Compound & Space group & System & Method & Remark & Result \\
\hline
hydroxylated monoclinic HfO2(-111), with 2.3 terminal OH and 2.3 bridging OH per nm² & - & surface Hf atom (bonded to 6 O, and to N of the adsorbate; 1.5 Å below the adsorbate-free surface's top heavy atom; one of 2 alike) beside the adsorbed product of the step O-H* + Ta(NtBu)(NEt2)3 → O-Ta(NtBu)(NEt2)2* + HNEt2, coverage 0.76 per nm² & HSE06 ΔSCF on r2SCAN+rVV10 geometries & its lab check passed, but had no case like this; its calibration, in a metal, may not carry over; the product may have lower forms; less sure for a transition metal in a compound & Hf 4f7/2 BE (vs. E_vac of the adsorbate-free surface, one-point calibration to experiment) 21.19 eV \\
amorphous indium gallium zinc oxide with an atomic ratio of In:Ga:Zn = 2:1:1 & - & O atom (of those within 4 Å) whose 1s level changes most at an O vacancy (charge 0) & HSE06 on r2SCAN geometries & such values missed their lab check; a learned potential made the glass; some sites may ionize in a larger cell; some sites include a lasting rearrangement of the glass & average of abs(C_Q) for oxygen-17 over the 3 sites where it is bound to 3 In 4.38 MHz; average absolute ¹⁷O quadrupole coupling constant C_Q for the 3 sites where O is bonded to 3 In and 1 Zn 2.55 MHz; average of abs(C_Q) for oxygen-17 over the 3 sites where it is bound to 4 In 2.40 MHz; mean ¹⁷O abs(C_Q), 3 sites bonded to 1 In, 1 Ga and 2 Zn 2.32 MHz \\
amorphous TiSi2O6 & - & reaction Si-O + H2O → Si-OH + H-O of one molecule with one Si-O bond, at one 1.61 Å bond picked as typical, with the attacked Si bonded to 4 O, and the leaving O to 1 Si and 1 Ti at an angle of 139° to the bond & rev-vdW-DF2 on r2SCAN+rVV10 geometries & barely checked against measurements; a learned potential made the glass; other bonds change too; probably about 0.2 eV too low, to judge by coupled cluster on molecules; the search is unsure in glasses with a metal; the attacked bond doesn't fully break; a higher saddle may lie on the way & activation energy relative to the molecule's lowest-energy state next to the bond 1.27 eV \\
single boron atom on the (110) face of niobium & - & - & r2SCAN+rVV10 & - & shortest distance to an Nb atom at the transition state of the lowest-barrier hop 2.12 Å; height above the topmost atom of the clean surface at the saddle point of the lowest-barrier hop 1.26 Å; QTAIM (Bader) charge at the saddle point of the lowest-barrier hop -0.95 e; absolute Hirshfeld spin moment of the adatom at the saddle point of the easiest hop 0.00 μ_B \\
α-cristobalite SiO₂(101) surface with 4.9 single silanol groups/nm² & - & reaction O-H* + B(OMe)3 → O-B(OMe)2* + MeOH (first ligand exchange), 1.63 nm² cell & HSE06-D3(BJ)//r2SCAN+rVV10 with a CCSD(T) cluster correction & not checked against measurements & E(pre-reaction complex) − E(surface) − E(gas-phase reactant) -0.94 eV; overall reaction energy ΔE (isolated reactants → isolated products) -0.43 eV; reaction energy ΔE from non-interacting reactants to adsorbed products, desorption not included -0.76 eV; desorption energy of the gas-phase product 0.33 eV \\
a-InGaZnO₄ (cooling rate 3 K/ps) & - & Ga atom (bonded to 5 O; to 4 O without the defect; 3.79 Å from the defect) at an O vacancy holding two H (charge +2; as one H on metal and a hydroxyl; the missing O was bonded to 2 In and 2 Zn; nearest metals In at 2.1 Å, In at 2.1 Å, Zn at 2.2 Å, Zn at 2.5 Å and Ga at 3.4 Å) & LAK on r2SCAN geometries & such values missed their lab check; a learned potential made the glass & ⁷¹Ga quadrupolar coupling constant C_Q 26.5 MHz \\
C₂H₄ adsorbed on θ-TaN(0001) terminated by a complete layer of NH at the sites of the next N & - & coverage 1.12 per nm², intact & r2SCAN+rVV10 & an idealized termination & energy cost of deforming the surface to its adsorbed geometry 0.01 eV; energy cost of distorting the adsorbate from its free geometry to its adsorbed geometry 0.00 eV; interaction energy between the distorted adsorbate and distorted surface -0.24 eV; adsorption energy contribution from nonlocal vdW correlation -0.16 eV; change in zero-point energy upon adsorption 0.03 eV; maximum adsorbate vibrational wavenumber (harmonic approximation) 3208 cm^-1 \\
elementary step HCHO* → HCO* + H* on the Al/Cu-terminated η2-CuAl(001) surface, with cell axes ordered b < c < a & - & - & r2SCAN+rVV10//rev-vdW-DF2 & not checked against measurements & reaction energy for separately adsorbed reactants and products 0.73 eV \\
a single Zn adatom on 4H-SiC(0001), with one H on each top Si atom & - & - & transition-state theory on rev-vdW-DF2 & the same calculation in r2SCAN+rVV10 missed its lab check on barriers; a barrier under about 0.01 eV isn't resolved; the prefactor is assumed, and may be tenfold off; only a scale, as the barrier is under 3 kT & k_hop per path along the easiest direction (T = 25 °C) 6e+12 s⁻¹; k_hop per path along the easiest direction (T = 100 °C) 7.5e+12 s⁻¹; k_hop per path along the easiest direction (T = 250 °C) 1.1e+13 s⁻¹; k_hop per path along the easiest direction (T = 400 °C) 1.4e+13 s⁻¹ \\
gaseous AlCl(SH) & - & name: chloro(sulfanyl)aluminium & binary-encounter-Bethe (BEB) theory on G0W0 levels//ωB97X-D3(BJ) & this method missed its lab check & peak total electron-impact ionisation cross-section 11.0 Å² \\
adsorbate-free Ta(110) & - & C atom (bonded to 3 H and Si; one of 3 alike) of intact adsorbed SiMe3Cl, coverage 0.81 per nm² & RPBE ΔSCF on r2SCAN+rVV10 geometries & its lab check passed, but had no case like this; at best metastable, as a reacted form is lower; the hole is probably overscreened in this small cell; a charge-transfer final state, so the main line may lie higher & EB(C 1s) (EF = 0, calibrated to one experimental line) 285.10 eV \\
MoF₆* + H* → MoF₅* + HF* step on Si-terminated MoSi₂(112) (tetragonal phase) at 7.3 nm⁻² H precoverage & - & 1.24 nm² cell & optB88-vdW//rev-vdW-DF2 & the same calculation in rev-vdW-DF2 missed its lab check on clean surfaces' barriers; the layer rearranges into a higher form than its reference, and a lower one may exist; a ligand has nearly left the adsorbed molecule; a lower path, on which other bonds change too, may exist & activation barrier with respect to the separately adsorbed reactants 2.64 eV \\
cleavage of the Al–O bond by HF in water for the Al(OH)F(H₂O)-OAl(OH)₂(H₂O) cluster model of Al₂O₃ & - & 3 further explicit waters, etchant at 1 mol/L, a path on which the metal first binds the new group & B3LYP-D4/C-PCM & this method missed its lab check; the metal has fewer neighbors than in many solids, so may react far more easily than its film; the metal may hold too few waters; ωB97M-V's barriers on metals are below measured ones; forms with a further bridge, which can be much lower, were left out & free energy difference at 25 °C between the two points that fix the ωB97M-V barrier (upper minus lower) 48.1 kJ mol⁻¹ \\
zincite (ZnO) & - & substitutional arsenic impurity at the oxygen site (As_O), net spin 2 μB at charge +1 and 1 μB at charge 0 & HSE06 + one-dimensional multiphonon theory & from an extrapolated curve; other routes probably dominate; such values missed their lab check badly, and real capture can be far faster & direct NMP electron capture cross section, 300 K, charge state +1 1.2e-16 cm²; direct NMP electron capture cross section, 150 K, charge state +1 8.8e-17 cm²; direct NMP electron capture cross section, 450 K, charge state +1 1.6e-16 cm²; nonradiative electron capture coefficient at 300 K, direct multiphonon emission, for a center initially in charge state +1 2.7e-09 cm³/s; Ea of the electron capture cross section around 300 K, defect initially in charge state +1 0.02 eV \\
C & Fd-3m & Ti on C's site, charge +1, spin 1/2, about C1 symmetry, nucleus: C with 3 C at 1.46 to 1.53 Å and 1 Ti at 1.81 Å, 1.81 Å from the atom with the most spin, the higher in isotropic coupling's size of 2 such & DD-PBE0 on HSE06 geometries & - & ¹³C Fermi contact term a 17.7 MHz; ¹³C anisotropic hyperfine parameter b (A∥ = a + 2b) 21.9 MHz; Voronoi spin population of the atom 0.168 electrons \\
gaseous OsI & - & name: osmium monoiodide & G0W0@ωB97X-D3(BJ)//ωB97X-D3(BJ) & not checked against measurements & negative of the energy of occupied level 7 relative to vacuum, counted from the highest, degenerate levels grouped 10.2 eV; negative of the energy of occupied level 8 relative to vacuum, counted from the highest, degenerate levels grouped 10.4 eV; negative of the energy of occupied level 9 relative to vacuum, counted from the highest, degenerate levels grouped 10.9 eV; negative of the energy of occupied level 10 relative to vacuum, counted from the highest, degenerate levels grouped 11.1 eV; negative of the energy of occupied level 11 relative to vacuum, counted from the highest, degenerate levels grouped 11.3 eV; negative of the energy of occupied level 12 relative to vacuum, counted from the highest, degenerate levels grouped 11.7 eV \\
adsorbate-free Cu(111) & - & B atom (in B2H5; bonded to 4 H and B) of the adsorbed product of the step B2H6 → H* + B2H5* (B2H6 dissociates at its B-H bond), coverage 1.14 per nm² & r2SCAN+rVV10 & the product may have lower forms & B-H bond length (min) 1.19 Å; longest B–H bond 1.33 Å; d(B–B) 1.77 Å; Δz above the uppermost heavy atom of the adsorbate-free surface 3.2 Å \\
interstitial H in amorphous In-Sn-Zn oxide (In:Sn:Zn = 1:1:1) & - & 150-atom sample no. 6 & DD-PBE0 & a learned potential made the glass; not checked against measurements & thermodynamic transition level (+1/-1) below EC (most favorable site per charge state, only hydride configurations at q = -1) -1.04 eV; EC − ε(+1/-1) with each charge state at its lowest-energy site -0.55 eV \\
zinc-blende GaAs & F-43m & Ga on As's site next to Ga on As's site, charge -2, atom: Ga with 4 Ga at 2.37 to 2.50 Å, part of the defect & r2SCAN meta-GGA & - & ground-state q_Bader(Ga) -0.03 e; shift in the QTAIM atomic charge of Ga from its value in the defect-free crystal -0.70 e \\
an extra La atom in amorphous Zr41Si11N48 & - & relaxed from the largest voids, mean over sites & RPBE on r2SCAN geometries & the same calculation in r2SCAN missed its lab check; a learned potential made the glass; other atoms move most in some hops; single hops understate the barrier to diffusion & smallest single-jump activation barrier 1.96 eV \\
transition state of the gas-phase ligand exchange Pt(CH3)2(cod) + SiH2I2 → Pt(CH3)(cod)I + SiH2ICH3 & - & singlet path, step 2 of 2; cod: 1,5-cyclooctadiene & ωB97X-D3(BJ) & - & Pt-C bond length (bond that breaks during the reaction) 2.39 Å; Pt-C Mayer bond order (bond broken by the reaction) 0.35; Si-I bond length (bond that breaks during the reaction) 3.45 Å; Si-I Mayer bond order (bond broken by the reaction) 0.04; r_Pt–I (bond formed during the reaction) 2.68 Å; platinum-iodine bond order from Mayer analysis for the bond that the reaction forms 0.79 \\
amorphous In-Ga-Zn oxide (In:Ga:Zn = 2:3:1) & - & O atom (bonded to 1 In, 2 Ga and 1 Zn; to 1 In, 1 Ga and 1 Zn without the defect; 3.30 Å from the defect) at interstitial H (charge +1; as a hydroxyl; nearest metals Ga at 2.6 Å, Ga at 2.6 Å, In at 2.7 Å, Zn at 2.8 Å and Ga at 2.8 Å) & HSE06 on r2SCAN geometries & such values missed their lab check; a learned potential made the glass; includes a lasting rearrangement of the glass & ¹⁷O quadrupole coupling C_Q (eQV_zz/h) -2.67 MHz \\
zincblende CdTe & - & tellurium–cadmium divacancy (Vac_Te–Vac_Cd), charge +2, atom: Cd with 3 Te at 2.74 to 2.78 Å, 3.5 Å from the defect & r2SCAN meta-GGA & - & ground-state q_Bader(Cd) 0.58 e; shift in the QTAIM atomic charge of Cd from its value in the defect-free crystal -0.02 e \\
cubic Y2O3 & Ia-3 & Ge on Y's site next to interstitial O, charge 0, spin 1/2, on the Y site with 6 O at a mean 2.28 Å, about C1 symmetry, nucleus: O with 1 Ge at 1.81 Å and 3 Y at 2.33 to 2.44 Å, 4.92 Å from the atom with the most spin & HSE06 hybrid DFT & this charge is never the stable one & ¹⁷O A_iso -4.05 MHz; axial component of the ¹⁷O hyperfine tensor, (A∥ − A_iso)/2 -2.61 MHz; nuclear quadrupole coupling constant of ¹⁷O -4.82 MHz; ηQ 0.04; Voronoi spin population of the atom 0.014 electrons; Ns↑ − Ns↓ in the atom's PAW sphere 0.001 electrons \\
the reaction (CH3)3CNH2* → CH3C(CH2)(CH3)NH2* + H* on Rh(111) precovered with 3.0 PF3 per nm² & - & 1.01 nm² cell & harmonic transition-state theory on optB88-vdW//rev-vdW-DF2 & the same calculation in rev-vdW-DF2 missed its lab check on clean surfaces' barriers; may be too fast, as any rise to the separated fragments isn't counted & log10(kf/s⁻¹) at 200 °C 3.2; log10(kf/s⁻¹) at 300 °C 4.8; log10(kf/s⁻¹) at 400 °C 5.9 \\
ZnTe (F-43m) with N on 6.25% of the Te sites (1.1×10²¹ cm⁻³) & - & periodic array of neutral dopants, at the undoped r2SCAN+rVV10 lattice, no spin-orbit coupling & LAK on r2SCAN geometries & the same calculation in HSE06 missed its lab check & doping-induced increase in optical bandgap -0.209 eV; hole conductivity effective mass 0.592 m0; intraband plasma frequency 1.61 eV \\
outward diffusion of N at the Si/Ti-terminated TiSi(210) surface & - & axes b < c < a, the most weakly bound atom of an adsorbed layer of 10.3 N atoms/nm² (10 per cell), with the others left on the surface, from its most stable site 2.15 to 4.3 Å deep to that up to 2.15 Å deep & r2SCAN+rVV10 + harmonic transition-state theory on rescaled rev-vdW-DF2 geometries and vibrations & not checked against measurements; the layer reconstructs the surface, and other reconstructions may be lower & decimal logarithm of the rate constant k in reciprocal seconds at 200 °C 0.1; decimal logarithm of the rate constant k in reciprocal seconds at 300 °C 2.3; decimal logarithm of the rate constant k in reciprocal seconds at 400 °C 3.9 \\
bare rutile GeO2(110) & - & reaction Ge(acac)3* + Hacac(g) → Ge(acac)4* + H* (on O) at a top Ge atom (originally bonded to 5 O), 1.43 nm² cell & rev-vdW-DF2//r2SCAN+rVV10 & not checked against measurements; crowded by its periodic images; sensitive to the slab's thickness & ΔE of ligand uptake -0.06 eV \\
H/Si(111) (H-capped everywhere but the reacting site) & - & band of the antisymmetric Si-H stretch of SiH3 bonded to Si (4 modes per cell) at the reacting site after the step Si2H6(g) → SiH3* + SiH3* (at two neighbouring top atoms (bare Si and bare Si)), 1.2 nm² cell & r2SCAN+rVV10 & the product may have lower forms & mean bond length ⟨r⟩ of the stretching bonds 1.485 Å; bond-projected interatomic force constant in Cartesian coordinates 16.6 eV/Å² \\
NH2 adsorbed on Ir(211) precovered with 1.8 CH2CHCH2 per nm² & - & 1.09 nm² cell & RPBE//rev-vdW-DF2 & the same calculation in rev-vdW-DF2 missed its lab check on clean surfaces & formation energy relative to NH₃(g) and H₂(g) -0.60 eV; shift in adsorption energy vs. the clean surface (positive if weaker) 0.23 eV \\
polar orthorhombic (Pca21) Hf0.5Zr0.5O2 with Ta on 12.5% of the cation sites and N on 6.25% of the anion sites & - & stress-free, one quasi-random Hf14Zr14Ta4O60N4 cell, lowest unconstrained path found for polarization reversal in 32 formula units & r2SCAN+rVV10 & not checked against measurements & ΔEsw (switching barrier) 55.1 meV per formula unit \\
Ni3Si & Pm-3m & L12 structure, in tension along [111], other stresses relaxed & RPBE & - & Cauchy stress at 1% tensile strain 2.95 GPa; Cauchy stress at 2.5% tensile strain 7.04 GPa; Cauchy stress at 5% tensile strain 13.0 GPa; Cauchy stress at 7.5% tensile strain 17.8 GPa \\